{"formula": "IrNiCu", "sg": "P3m1", "xc": "LDA", "net moment [μB/atom]": 0.20}
{"formula": "Hf2GeSiO8", "sg": "I-4", "xc": "SevenNet-l3i5+D3(BJ) (machine-learned potential)", "volume [Å³/atom]": 10.1}
{"formula": "MnFeCo3Ni3", "sg": "Pmm2", "case": "on the lattice of MnFePd3Ni3", "xc": "LAK", "density of states within about 0.2 eV of the Fermi level [states/eV per atom]": 0.563, "spin polarisation near the Fermi level [%]": -57.86, "largest spin moment on one atom [μB]": 3.793}
{"formula": "Hf3N4", "sg": "I-43d", "case": "+2.4% biaxial strain parallel to (001), zero out-of-plane strain", "xc": "PBEsol", "remark": "doubtful", "energy relative to the unstrained cell [meV/atom]": 15.95}